Calculated properties

Crystal	Symmetry	Case	Functional	Remark	Result	measured
TiCoGe2	P4/nmm	-	r²SCAN	-	volume 14.3 Å³ per atom	-
Cd<sub>3</sub>HgS<sub>4</sub>	No. 1	neutral vacancy on the Cd sublattice (site 4 of 6), 32-atom supercell, referenced to the pure elements	PBEsol	-	formation energy E<sub>f</sub> 3.90 eV	-
aluminum monoxycarbide	No. 122	-	PBEsol	-	m<sub>h</sub>* (harmonic average over directions) 1.280 m_e; G<sub>VRH</sub> 78.23 GPa; Young's modulus (Voigt–Reuss–Hill average) 201.7 GPa; elastic stiffness coefficient c<sub>11</sub> 197.9 GPa; elastic stiffness coefficient c<sub>12</sub> 147.8 GPa	-
magnesium nitride	No. 194	O replacing N (6-fold site), substitution level 1/28	r²SCAN	-	theoretical widest DOS gap near the Fermi level E<sub>F</sub> 1.711 eV; theoretical highest occupied to lowest unoccupied eigenvalue gap 0.000 eV	undoped Mg3N2 (anti-bixbyite, Ia-3): band gap 2.8 eV
BaCu2P4	Fddd	(010) surface, 12.6 Å film	r2SCAN+SOC	doubtful: it includes the strain energy of another functional's geometry	γ<sub>surf</sub> 0.76 J/m²	-
La<sub>3</sub>Ir<sub>4</sub>P<sub>4</sub>	No. 71	-	PBEsol	-	density of states N(E) averaged over approximately E<sub>F</sub> ± 0.4 eV 0.407 states/eV per atom	-
Ti<sub>5</sub>In<sub>2</sub>N<sub>3</sub>	No. 166	Ge replacing In, substitution level 1/8	PBEsol	-	density of states N(E) averaged over approximately E<sub>F</sub> ± 0.4 eV 0.515 states/eV per atom	-
CuGeO3	C2/m	sheet, 2 layers	rVV10	not the ground state	maximum spin magnetic moment on a single atom 0.618 Bohr magnetons	-
La<sub>2</sub>RhAl<sub>4</sub>Ge<sub>2</sub>	No. 12	-	PBEsol	-	density of states N(E) averaged over approximately E<sub>F</sub> ± 0.4 eV 0.439 states/eV per atom	-
indium niobate	No. 12	Lu replacing In, substitution level 1/6	HSE06	-	theoretical widest DOS gap near the Fermi level E<sub>F</sub> 5.045 eV; theoretical highest occupied to lowest unoccupied eigenvalue gap 5.045 eV	-
Ag<sub>4</sub>Sn	No. 87	-	MS-PBEl	-	density of states N(E) averaged over approximately E<sub>F</sub> ± 0.2 eV 0.263 states/eV per atom	-
CoCuAl4	P3m1	neutral Al vacancy (next to 12 Al), 24-atom cell	LDA	doubtful	total spin magnetic moment of the cell 2.138 Bohr magnetons	-
TlCu<sub>2</sub>InCl<sub>6</sub>	No. 148	Pb replacing In, substitution level 1/4	PBEsol	-	total spin magnetic moment of the cell 1 Bohr magnetons; maximum spin magnetic moment on a single atom 0.091 Bohr magnetons	-
GeBi<sub>2</sub>S<sub>4</sub>	No. 166	nanosheet, N = 2 layers	optB86b-vdW	-	m<sub>e</sub>* 0.16 m_e	-
Zr<sub>3</sub>GeO	No. 63	(110)-oriented surface, 6.7-Å-thick slab	r²SCAN	-	γ<sub>surf</sub> 1.87 J/m²	-
Mn<sub>2</sub>CrGeN	No. 140	(100)-oriented surface, 5.2-Å-thick slab	r²SCAN	doubtful	γ<sub>surf</sub> 1.23 J/m²	-
La<sub>6</sub>Al<sub>2</sub>O	No. 225	neutral La-on-Al antisite defect, supercell of 36 atoms	r2SCAN+SOC	-	density of states N(E) averaged over approximately E<sub>F</sub> ± 0.4 eV 1.090 states/eV per atom	-
Nb<sub>4</sub>Co<sub>3</sub>Ni<sub>5</sub>	No. 38	-	PBEsol	-	volume 12.4 Å³ per atom	-
Co<sub>3</sub>Zn	No. 166	(11-20)-oriented surface, 7.5-Å-thick slab	HSE06	-	density of states N(E) averaged over approximately E<sub>F</sub> ± 0.2 eV 0.181 states/eV per atom; spin polarization near E<sub>F</sub> 13.89 %; maximum spin magnetic moment on a single atom 2.205 Bohr magnetons	-
Sr2MgS3	P-3m1	(10-10) surface, 10.5 Å film	r2SCAN+D3(BJ)	-	E<sub>vac</sub> − E<sub>VBM</sub> 4.48 eV	-
Sn3S3Se2Te	Cm	sheet, 2 layers	HSE06+D3	doubtful	E<sub>vac</sub> − E<sub>CBM</sub> 5.67 eV	-
GaAl6As6Sb	Cm	neutral As vacancy (site 3 of 6), 42-atom cell, from the pure elements	PBEsol	-	formation energy E<sub>f</sub> 3.81 eV	-
V<sub>3</sub>SiC	No. 63	P replacing C, substitution level 1/6	AM05	-	density of states N(E) averaged over approximately E<sub>F</sub> ± 0.4 eV 0.669 states/eV per atom	-
Rb<sub>4</sub>HfTe<sub>4</sub>	No. 121	(110)-oriented surface, 20.9-Å-thick slab	N12	doubtful: it includes the strain energy of another functional's geometry	γ<sub>surf</sub> 0.15 J/m²	-